Simulation summary

| compound | case | method | remark | result |
|---|---|---|---|---|
| amorphous SiO2 bearing 4.1 OH groups per square nanometer | C atom (in C8H25MoN4; bonded to 3 H and N; one of 8 alike) of reacted Mo(NMe2)4 (turned into C8H25MoN4 (with H from the slab, on O)), coverage 0.69 per nm² | HSE06 ΔSCF on r2SCAN+rVV10 geometries | its lab check passed, but had no case like this; one small patch, and a learned potential made the glass; the surface is metastable, as it has a lower form; other products may be lower | C 1s binding energy (referenced to the vacuum level of the adsorbate-free surface, calibrated to one measured line) 290.34 eV |
| bare Ru(0001) surface | C atom (bonded to 3 H and C; C-C 1.51 Å) of intact adsorbed Si(OEt)4, coverage 0.99 per nm² | PBEsol ΔSCF on r2SCAN+rVV10 geometries | its lab check passed, but had no case like this; a charge-transfer final state, so the main line may lie higher | E_B(C 1s) (E_F = 0, calibrated to one experimental line) 286.60 eV |